gaseous Cu(nacnac)(PH3), name: (N,N'-dimethyl-2,4-pentanediiminato)(phosphine)copper / PBE0-D3(BJ)//ωB97X-D3(BJ) (remark: not checked against measurements) / vertical ionization energy 6.32 eV / adiabatic ionization potential 6.22 eV